At the r²SCAN-D4/SMD//B3LYP-D4 with no outer waters level, the complexation of aqueous [TaO(OH)3(H2O)2] by HNO2 to form [Ta(NO2)(OH)4(H2O)] with loss of H2O (ligand, in any protonation state: nitrite) (remark: not checked against measurements, and ωB97M-V/SMD's mean absolute error on binding constants is 8.1 log units) shows a log K value for the reaction at 25 °C of 4.7.
According to ωB97M-V/SMD//B3LYP-D4 with 12 explicit outer waters plus a DLPNO-CCSD(T) correction found without them, the aqueous equilibrium [SiF4(OH)2]²⁻ + HF ⇌ [SiF5(OH)]²⁻ + H2O (remark: not checked against measurements, and ωB97M-V/SMD's mean absolute error on binding constants is 1.8 log units) has a log K value for the reaction at 25 °C of 9.4.
At the ωB97M-V/C-PCM//B3LYP-D4 with no outer waters level, the aqueous equilibrium [MoO4]²⁻ + C6H6O ⇌ [MoO3(C6H5O)(OH)]²⁻ (ligand, in any protonation state: phenolate) (remark: not checked against measurements, and ωB97M-V/SMD's mean absolute error on binding constants is 8.1 log units) shows a log K value for the reaction at 25 °C of -8.5.
According to ωB97M-V/SMD//B3LYP-D4 with no outer waters, the exchange reaction HF + [NbF5(OH)]⁻ ⇌ H2O + [NbF6]⁻ in aq. solution (remark: not checked against measurements, and ωB97M-V/SMD's mean absolute error on binding constants is 8.1 log units) has a log K value for the reaction at 25 °C of 6.9 and a ΔrG° at 25 °C of -39.1 kJ mol⁻¹.
According to DLPNO-CCSD(T)/CBS//B3LYP-D4 plus ωB97M-V/SMD solvation with no outer waters, the aqueous equilibrium [Zr(OH)4(H2O)2] + C3H6O3 ⇌ [Zr(C3H4O3)(OH)2(H2O)3] + H2O (ligand, in any protonation state: L-lactate) (remark: not checked against measurements, and ωB97M-V/SMD's mean absolute error on binding constants is 8.1 log units) has a log K value for the reaction at 25 °C of 6.3.
According to r²SCAN-D4/SMD//B3LYP-D4 with 12 explicit outer waters, the aqueous equilibrium [RuO(H2O)5]²⁺ + HF ⇌ [RuF(OH)(H2O)4]²⁺ + H2O (remark: not checked against measurements, and ωB97M-V/SMD's mean absolute error on binding constants is 1.8 log units) has a log K value for the reaction at 25 °C of 0.1.
At the LC-ωPBE-D3(BJ)/SMD//B3LYP-D4 with no outer waters level, the exchange reaction H3PO4 + [TaO(OH)4(H2O)]⁻ ⇌ H2O + [Ta(HPO4)(OH)4(H2O)]⁻ in aq. solution (ligand, in any protonation state: phosphate) (remark: not checked against measurements, and ωB97M-V/SMD's mean absolute error on binding constants is 8.1 log units) shows a log K value for the reaction at 25 °C of 13.9.
At the r²SCAN-D4/SMD//B3LYP-D4 with no outer waters level, the aqueous equilibrium [NbO(OH)4(H2O)]⁻ + C3H4O4 ⇌ [NbO(C3H2O4)(OH)2(H2O)]⁻ + 2 H2O (ligand, in any protonation state: malonate) (remark: not checked against measurements, and ωB97M-V/SMD's mean absolute error on binding constants is 8.1 log units) shows a log K value for the reaction at 25 °C of 12.9.
At the r²SCAN-D4/SMD//B3LYP-D4 with 12 explicit outer waters level, the formation of [Sn(NO3)(OH)3(H2O)2] from [Sn(OH)4(H2O)2], NO3⁻ and H⁺ in aqueous solution with release of H2O (ligand, in any protonation state: nitrate) (remark: not checked against measurements, and ωB97M-V/SMD's mean absolute error on binding constants is 1.8 log units) shows a log K value for the reaction at 25 °C of 1.2.
At the ωB97M-V/C-PCM//B3LYP-D4 with no outer waters level, the exchange equilibrium [Sn(OH)6]^2- + H4SiO4 <=> [Sn(H3SiO4)(OH)5]^2- + H2O in aqueous medium (ligand, in any protonation state: silicate) (remark: not checked against measurements, and ωB97M-V/SMD's mean absolute error on binding constants is 8.1 log units) shows a log K value for the reaction at 25 °C of 8.8.
According to ωB97M-V/C-PCM//B3LYP-D4 with no outer waters and a literature proton hydration energy, the formation of [Ti(SO4)2(H2O)4] from [TiO(SO4)(H2O)4], HSO4⁻ and H⁺ in aqueous solution with release of H2O (ligand, in any protonation state: sulfate) (remark: not checked against measurements, and ωB97M-V/SMD's mean absolute error on binding constants is 8.1 log units) has a log K value for the reaction at 25 °C of -8.6.
At the r²SCAN-D4/SMD//B3LYP-D4 with no outer waters level, the aqueous equilibrium [Sn(OH)4(H2O)2] + NH2OH ⇌ [Sn(NH2OH)(OH)4(H2O)] + H2O (ligand, in any protonation state: hydroxylamine) (remark: not checked against measurements, and ωB97M-V/SMD's mean absolute error on binding constants is 8.1 log units) shows a log K value for the reaction at 25 °C of 4.0.
At the ωB97M-V/SMD//B3LYP-D4 with 12 explicit outer waters level, the exchange reaction C2H2O4 + [Si(C2O4)(OH)3]⁻ ⇌ H2O + [Si(C2O4)2(OH)(H2O)]⁻ in aq. solution (ligand, in any protonation state: oxalate) (remark: not checked against measurements, and ωB97M-V/SMD's mean absolute error on binding constants is 1.8 log units) shows a log K value for the reaction at 25 °C of 3.5 and a ΔrG° at 25 °C of -20.2 kJ mol⁻¹.
At the ωB97M-V/SMD//B3LYP-D4 with no outer waters level, the exchange reaction H2O2 + [Sb(HO2)2(OH)4]⁻ ⇌ H2O + [Sb(HO2)3(OH)3]⁻ in aq. solution (ligand, in any protonation state: peroxide) (remark: not checked against measurements, and ωB97M-V/SMD's mean absolute error on binding constants is 8.1 log units) shows a log K value for the reaction at 25 °C of -1.9 and a ΔrG° at 25 °C of 11.1 kJ mol⁻¹.
At the ωB97M-V/SMD//B3LYP-D4 with 12 explicit outer waters plus a DLPNO-CCSD(T) correction found without them level, the substitution of HF for H2O in aqueous [TiF(OH)(H2O)4]²⁺ to form [TiF2(H2O)4]²⁺ (remark: not checked against measurements, and ωB97M-V/SMD's mean absolute error on binding constants is 1.8 log units; a structure keeps a stray imaginary mode) shows a log K value for the reaction at 25 °C of -0.4.
According to PBE0-D3(BJ)/SMD//B3LYP-D4 with no outer waters, the exchange reaction C2H5NO2 + [Sb(OH)4]⁻ ⇌ H2O + [Sb(C2H4NO2)(OH)3]⁻ in aq. solution (ligand, in any protonation state: glycinate) (remark: not checked against measurements, and ωB97M-V/SMD's mean absolute error on binding constants is 8.1 log units) has a log K value for the reaction at 25 °C of 4.8.
At the ωB97M-V/C-PCM//B3LYP-D4 with no outer waters level, the aqueous equilibrium [NbO(OH)3(H2O)2] + C2H2O4 ⇌ [NbO(C2O4)(OH)(H2O)2] + 2 H2O (ligand, in any protonation state: oxalate) (remark: not checked against measurements, and ωB97M-V/SMD's mean absolute error on binding constants is 8.1 log units) shows a log K value for the reaction at 25 °C of 6.7.
According to ωB97M-V/SMD//B3LYP-D4 with 12 explicit outer waters, the exchange equilibrium [MoO3F2(H2O)]^2- + HF <=> [MoO2F3(OH)]^2- + H2O in aqueous medium (remark: not checked against measurements, and ωB97M-V/SMD's mean absolute error on binding constants is 1.8 log units) has a log K value for the reaction at 25 °C of 1.5 and a ΔrG° at 25 °C of -8.3 kJ mol⁻¹.
According to LC-ωPBE-D3(BJ)/SMD//B3LYP-D4 with no outer waters, the complexation of aqueous [Si(OH)4] by C6H6O3 to form [Si(C6H5O3)(OH)3] with loss of H2O (ligand, in any protonation state: maltolate) (remark: not checked against measurements, and ωB97M-V/SMD's mean absolute error on binding constants is 8.1 log units) has a log K value for the reaction at 25 °C of -1.9.
At the r²SCAN-D4/SMD//B3LYP-D4 with 12 explicit outer waters level, the uptake of one HF molecule by [HfF(OH)3(H2O)3](aq) to produce [HfF2(OH)2(H2O)2](aq) with loss of 2 H2O (remark: not checked against measurements, and ωB97M-V/SMD's mean absolute error on binding constants is 1.8 log units) shows a log K value for the reaction at 25 °C of 5.1.
According to DLPNO-CCSD(T)/CBS//B3LYP-D4 plus ωB97M-V/SMD solvation with no outer waters, the aqueous equilibrium [VF5(OH)]⁻ + HF ⇌ [VF6]⁻ + H2O (remark: not checked against measurements, and ωB97M-V/SMD's mean absolute error on binding constants is 8.1 log units; a large T1 diagnostic) has a log K value for the reaction at 25 °C of 0.0.
At the r²SCAN-D4/SMD//B3LYP-D4 with no outer waters level, the exchange reaction HF + [WF6(OH)]⁻ ⇌ H2O + [WF7]⁻ in aq. solution (remark: not checked against measurements, and ωB97M-V/SMD's mean absolute error on binding constants is 8.1 log units) shows a log K value for the reaction at 25 °C of 2.9.
At the ωB97M-V/SMD//B3LYP-D4 with 12 explicit outer waters plus a DLPNO-CCSD(T) correction found without them level, the aqueous-phase association [MoO2(OH)2(H2O)] + H4SiO4 ⇌ [MoO2(H3SiO4)(OH)(H2O)2] (ligand, in any protonation state: silicate) (remark: not checked against measurements, and ωB97M-V/SMD's mean absolute error on binding constants is 1.8 log units) shows a log K value for the reaction at 25 °C of 5.2.
At the DLPNO-CCSD(T)/CBS//B3LYP-D4 plus ωB97M-V/SMD solvation with no outer waters level, the aqueous equilibrium [WO2(OH)2(H2O)2] + C3H4O4 ⇌ [WO2(C3H3O4)(OH)(H2O)] + 2 H2O (ligand, in any protonation state: malonate) (remark: not checked against measurements, and ωB97M-V/SMD's mean absolute error on binding constants is 8.1 log units) shows a log K value for the reaction at 25 °C of 1.7.
According to LC-ωPBE-D3(BJ)/SMD//B3LYP-D4 with no outer waters, the aqueous equilibrium [GeF3(OH)3]²⁻ + HF ⇌ [GeF4(OH)2]²⁻ + H2O (remark: not checked against measurements, and ωB97M-V/SMD's mean absolute error on binding constants is 8.1 log units) has a log K value for the reaction at 25 °C of 10.0.
According to r²SCAN-D4/SMD//B3LYP-D4 with no outer waters, the exchange reaction HF + [NbOF4(H2O)]⁻ ⇌ H2O + [NbF5(OH)]⁻ in aq. solution (remark: not checked against measurements, and ωB97M-V/SMD's mean absolute error on binding constants is 8.1 log units) has a log K value for the reaction at 25 °C of 4.3.
According to ωB97M-V/C-PCM//B3LYP-D4 with no outer waters, the complexation of aqueous [Ti(C2H3O2)(OH)3(H2O)] by C2H4O2 to form [TiO(C2H3O2)2(H2O)2] with loss of H2O (ligand, in any protonation state: acetate) (remark: not checked against measurements, and ωB97M-V/SMD's mean absolute error on binding constants is 8.1 log units) has a log K value for the reaction at 25 °C of 0.4.
At the DLPNO-CCSD(T)/CBS//B3LYP-D4 plus ωB97M-V/SMD solvation with no outer waters level, the aqueous-phase association [ReO2F3(HF)] + HF ⇌ [ReOF5(H2O)] (remark: not checked against measurements, and ωB97M-V/SMD's mean absolute error on binding constants is 8.1 log units) shows a log K value for the reaction at 25 °C of -20.1.
At the ωB97M-V/SMD//B3LYP-D4 with no outer waters level, the aqueous equilibrium [MoO4]²⁻ + C6H5NO2 ⇌ [MoO3(C6H4NO2)(OH)]²⁻ (ligand, in any protonation state: picolinate) (remark: not checked against measurements, and ωB97M-V/SMD's mean absolute error on binding constants is 8.1 log units) shows a log K value for the reaction at 25 °C of -1.8 and a ΔrG° at 25 °C of 10.0 kJ mol⁻¹.
According to ωB97M-V/SMD//B3LYP-D4 with 12 explicit outer waters plus a DLPNO-CCSD(T) correction found without them, the complexation of aqueous [Ge(OH)4] by C3H6O3 to form [Ge(C3H4O3)(OH)2(H2O)] with loss of H2O (ligand, in any protonation state: L-lactate) (remark: not checked against measurements, and ωB97M-V/SMD's mean absolute error on binding constants is 1.8 log units) has a log K value for the reaction at 25 °C of 4.2.
At the ωB97M-V/SMD//B3LYP-D4 with no outer waters level, the complexation of aqueous [Hf(OH)4(H2O)2] by CH2O2 to form [Hf(CHO2)(OH)3(H2O)2] with loss of H2O (ligand, in any protonation state: formate) (remark: not checked against measurements, and ωB97M-V/SMD's mean absolute error on binding constants is 8.1 log units) shows a log K value for the reaction at 25 °C of 6.2 and a ΔrG° at 25 °C of -35.6 kJ mol⁻¹.
At the ωB97M-V/SMD//B3LYP-D4 with 12 explicit outer waters level, the aqueous equilibrium [WO2(C2H4O2)(OH)2(H2O)] + C2H4O2 ⇌ [WO2(C2H4O2)2(OH)2] + H2O (ligand, in any protonation state: acetate) (remark: not checked against measurements, and ωB97M-V/SMD's mean absolute error on binding constants is 1.8 log units) shows a log K value for the reaction at 25 °C of -1.4 and a ΔrG° at 25 °C of 8.1 kJ mol⁻¹.